First-principles data

* non-crystalline InGaZnO4, O atom (bonded to 1 In and 2 Ga at 1.81 to 2.15 Å), defect-free, quenched sample 4: LAK on r2SCAN geometries (remark: such values missed their lab check; a learned potential made the glass) ¹⁷O quadrupole coupling constant (C_Q) 4.96 MHz